Calculated properties

* orthorhombic Sr₆Bi₃O (space group Cmc2₁): r2SCAN+rVV10 (remark: metallic, and in good metals electrons carry most of the heat) B/G ratio 2.49, longitudinal sound velocity 2.91 km/s, S-wave velocity V_S 1.49 km/s, mean sound velocity v_m 1.67 km/s, Debye temperature 146 K, κ_L,min 0.28 W/(m K)
* Ca2YAu3 (space group Cmmm): r2SCAN (remark: metallic, and in good metals electrons carry most of the heat) B/G ratio 2.49, longitudinal sound velocity 3.34 km/s, S-wave velocity V_S 1.71 km/s, mean sound velocity v_m 1.91 km/s, Debye temperature 200 K, κ_L,min 0.46 W/(m K)
* monoclinic FeNbTe₂ (space group P2₁/c): r2SCAN+rVV10 (remark: metallic, and in good metals electrons carry most of the heat) B/G ratio 2.24, longitudinal sound velocity 2.85 km/s, S-wave velocity V_S 1.51 km/s, mean sound velocity v_m 1.69 km/s, Debye temperature 175 K, κ_L,min 0.39 W/(m K)
* cubic ScNi₂Zn (space group Fm3̄m): r2SCAN (remark: metallic, and in good metals electrons carry most of the heat) B/G ratio 4.28, longitudinal sound velocity 5.06 km/s, S-wave velocity V_S 2.14 km/s, mean sound velocity v_m 2.42 km/s, Debye temperature 303 K, κ_L,min 0.92 W/(m K)
* LSO (LSO): r2SCAN B/G ratio 1.62, longitudinal sound velocity 5.20 km/s, S-wave velocity V_S 3.03 km/s, mean sound velocity v_m 3.36 km/s, Debye temperature 428 K, κ_L,min 1.1 W/(m K)
* tetragonal PtGaAl₄ (space group I4₁/amd): r2SCAN (remark: metallic, and in good metals electrons carry most of the heat) B/G ratio 1.85, longitudinal sound velocity 5.63 km/s, S-wave velocity V_S 3.16 km/s, mean sound velocity v_m 3.51 km/s, Debye temperature 402 K, κ_L,min 0.98 W/(m K)
* Ag6Zn3F14 (space group P3): r2SCAN B/G ratio 4.37, longitudinal sound velocity 3.72 km/s, S-wave velocity V_S 1.56 km/s, mean sound velocity v_m 1.76 km/s, Debye temperature 221 K, κ_L,min 0.68 W/(m K)
* monoclinic C₅H₆N₃NaO₇ (space group P2₁/m): r2SCAN+rVV10 B/G ratio 2.57, longitudinal sound velocity 4.24 km/s, S-wave velocity V_S 2.15 km/s, mean sound velocity v_m 2.41 km/s, Debye temperature 338 K, κ_L,min 1.1 W/(m K)
* monoclinic Y₆Rh₂C (space group P2₁/c): r2SCAN (remark: metallic, and in good metals electrons carry most of the heat) B/G ratio 2.42, longitudinal sound velocity 4.19 km/s, S-wave velocity V_S 2.16 km/s, mean sound velocity v_m 2.42 km/s, Debye temperature 249 K, κ_L,min 0.57 W/(m K)
* Ni3Ir (space group C2/m): r2SCAN (remark: metallic, and in good metals electrons carry most of the heat) B/G ratio 2.05, longitudinal sound velocity 5.56 km/s, S-wave velocity V_S 3.02 km/s, mean sound velocity v_m 3.37 km/s, Debye temperature 443 K, κ_L,min 1.3 W/(m K)
* tetragonal Sr₂CaGeN (space group P4/mmm): r2SCAN+rVV10 (remark: metallic, and in good metals electrons carry most of the heat) B/G ratio 1.43, longitudinal sound velocity 5.04 km/s, S-wave velocity V_S 3.03 km/s, mean sound velocity v_m 3.35 km/s, Debye temperature 340 K, κ_L,min 0.72 W/(m K)
* tetragonal rubidium tetraphenylborate (space group I4̄2m): r2SCAN+rVV10 B/G ratio 2.11, longitudinal sound velocity 3.46 km/s, S-wave velocity V_S 1.86 km/s, mean sound velocity v_m 2.08 km/s, Debye temperature 283 K, κ_L,min 0.83 W/(m K)
* In2Sn2S5 (space group C2/m): r2SCAN+rVV10 B/G ratio 1.96, longitudinal sound velocity 3.65 km/s, S-wave velocity V_S 2.01 km/s, mean sound velocity v_m 2.24 km/s, Debye temperature 228 K, κ_L,min 0.50 W/(m K)
* rhombohedral Ba₂CuO₂Cl (space group R3̄m): r2SCAN B/G ratio 3.03, longitudinal sound velocity 3.89 km/s, S-wave velocity V_S 1.86 km/s, mean sound velocity v_m 2.09 km/s, Debye temperature 213 K, κ_L,min 0.49 W/(m K)
* monoclinic BaSeS₃ (space group P2₁/m): r2SCAN+rVV10 B/G ratio 2.79, longitudinal sound velocity 3.26 km/s, S-wave velocity V_S 1.61 km/s, mean sound velocity v_m 1.80 km/s, Debye temperature 180 K, κ_L,min 0.40 W/(m K)
* orthorhombic TaFeRhPt (space group Pmmm): r2SCAN (remark: metallic, and in good metals electrons carry most of the heat) B/G ratio 1.87, longitudinal sound velocity 5.24 km/s, S-wave velocity V_S 2.93 km/s, mean sound velocity v_m 3.26 km/s, Debye temperature 399 K, κ_L,min 1.0 W/(m K)